Calculated properties

GGA-PBEsol gives YCu₆Sb (P4/mmm, No. 123) (remark: without LO-TO splitting) a highest phonon wavenumber at q = 0 (without LO–TO splitting) of 222 cm^-1.

MACE-MPA-0 (machine-learned potential) predicts that W₄CuAgAl₆ (C2/m, No. 12) has a GH of 62.55 GPa, a Hill-averaged Young's modulus of 168.5 GPa, a VRH Poisson's ratio of 0.347, an aggregate compressional wave velocity VP of 5.169 km/s, a shear sound speed (polycrystalline) of 2.501 km/s and a Debye temperature (elastic) of 340.9 K.

GGA-PBEsol gives ordered KLiSe₀.₅Te₀.₅ (P4mm, No. 99) (uniaxial strain ∥ [110]: +2.4%) a V/N of 26.8 Å^3/atom.

r2SCAN+D3(BJ)-ATM gives Sr₃LaY₃O₉ (R3, No. 146) (remark: doubtful) a mh* (harmonic average over directions) of 2.282 mₑ.

HISS predicts that Cu₅ZnAl₂ (Cmmm, No. 65) has a density of states within about 0.2 eV of the Fermi energy of 0.170 states/eV per atom.

HSE gives MgLaCu₂ (Fm-3m, No. 225) (remark: without LO-TO splitting) a highest phonon wavenumber at q = 0 (without LO–TO splitting) of 194 cm^-1.

r²SCAN gives VMoSi₃Ge (Cm, No. 8) ((100) biaxial strain, ε = +1.5%) (remark: without LO-TO splitting) a highest phonon wavenumber at q = 0 (without LO–TO splitting) of 403 cm^-1.

r2SCAN0 gives post-perovskite calcium metastannate (uniaxial strain ∥ [100]: +2%) a calculated bandgap of 5.27 eV. Measurements on unstrained CaSnO3 (orthorhombic perovskite) find a band gap of 4.4 eV.

BEEF-vdW gives TaRu₅Al₄ (P4/mmm, No. 123) a density of states within about 0.2 eV of the Fermi energy of 0.610 states/eV per atom.

BEEF-vdW gives ordered Si₀.₅Ge₀.₅ (Fmmm, No. 69) (at a pressure of 3 GPa) (remark: doubtful: the gap is so narrow that the bands may be crossed or inverted) a calculated smallest valence-to-conduction band gap at the same k-point of 0.228 eV.

PET-MAD-S 1.6+D3(BJ) (machine-learned potential) gives PbCd₄TeSe₄ (Cm, No. 8) a shear sound speed (polycrystalline) of 1.134 km/s and a Debye temperature (elastic) of 121.6 K.

HSE gives Au₃TaSe₄ (P-43m, No. 215) a c44 of 13.67 GPa, a VRH Poisson's ratio of 0.271, an aggregate compressional wave velocity VP of 2.605 km/s, a shear sound speed (polycrystalline) of 1.459 km/s and a Debye temperature (elastic) of 158.1 K.

GGA-PBEsol predicts that AgCuCl₆ (R-3, No. 148) (remark: without LO-TO splitting) has a highest phonon wavenumber at q = 0 (without LO–TO splitting) of 294 cm^-1.

r²SCAN gives CsY₂TlSe₄ (P-6m2, No. 187) (uniaxial strain ∥ [0001]: -0.5%) a static εr of 14.3.

GGA-PBEsol gives Pt₇Al (Fm-3m, No. 225) an aggregate compressional wave velocity VP of 4.382 km/s, a shear sound speed (polycrystalline) of 1.996 km/s and a Debye temperature (elastic) of 272.7 K.

GGA-PBEsol gives AgHfPd₂ (P4/mmm, No. 123) a lowest zone-centre optic mode frequency (negative when imaginary) of 101.3 cm^-1.